| Formula | Space group | Functional | Density ρ [g/cm^3] | Energy above the lowest-energy combination of other phases [meV/atom] | Cohesive energy [eV/atom] | Density of states at the Fermi level [per eV per atom] |
|---|---|---|---|---|---|---|
| intermetallic MgCuGa | Amm2, orthorhombic | r2SCAN | 5.63 | 47 | 2.99 | 0.26 |